crystal  space group  lab value  functional  remark  formation energy [eV/atom]
monoclinic MnSbO<sub>4</sub>  P2/c  -  DFT (PBEsol)  -  -1.52
monoclinic Pb<sub>2</sub>SrCaTe<sub>4</sub> (lead strontium calcium telluride)  P2/m  -  hybrid DFT (HSE06)  -  -1.15
monoclinic In<sub>2</sub>B<sub>5</sub>N<sub>7</sub>  Cm  -  AM05  doubtful: it includes the strain energy of another functional's geometry  -0.65
Mo12NiPtGa2  Fm-3  -  BEEF-vdW  -  -0.08
monoclinic Al<sub>6</sub>PAs<sub>5</sub>  C2  -  hybrid DFT (HSE06)  -  -0.64
tetragonal Mg-Ti-Ta compound MgTiTa  P4/nmm  -  PET-MAD-S 1.6 (machine-learned potential)  doubtful: it relaxed to a cell whose proportions differ from the given one's by over 8%  0.08
ZnCdHg6S4Te2Se2  Cm  -  DFT (r2SCAN)  -  -0.31
monoclinic Sc-Ni-Al compound ScNiAl<sub>4</sub>  P2<sub>1</sub>/m  -  hybrid DFT (HSE06)  doubtful: it includes the strain energy of another functional's geometry  -0.57
orthorhombic Sr<sub>2</sub>CdSb<sub>2</sub> (strontium cadmium antimonide)  Cmc2<sub>1</sub>  -  DFT (r2SCAN)  -  -1.03
tetragonal Al-Rh-Ni-Ag compound Al<sub>7</sub>RhNi<sub>6</sub>Ag<sub>2</sub>  I-42m  -  DFT (r2SCAN)  doubtful: it includes the strain energy of another functional's geometry  -0.40
rhombohedral Sr<sub>2</sub>P (strontium phosphide)  R-3m  -  r2SCAN+SOC  -  -1.02
monoclinic Ni<sub>2</sub>AlP (nickel aluminum phosphide)  P2<sub>1</sub>/c  -  DFT (r2SCAN)  -  -0.57
monoclinic Fe-Pd-Pt-Ni compound Fe<sub>4</sub>PdPtNi<sub>10</sub>  P2/m  -  DFT (PBEsol)  -  -0.08
LaAlO3  Imma  LaAlO3 (perovskite, R-3c): formation enthalpy -1801.6 kJ/mol (298 K)  DFT (PBEsol)  -  -3.45
cubic K<sub>2</sub>PdH<sub>6</sub> (potassium palladium hydride)  Fm-3m  -  SCAN+rVV10  -  -0.33
tetragonal Fe-Pt-Ni compound FePt<sub>2</sub>Ni  I-4m2  -  hybrid DFT (HSE06)  doubtful: it includes the strain energy of another functional's geometry  -0.41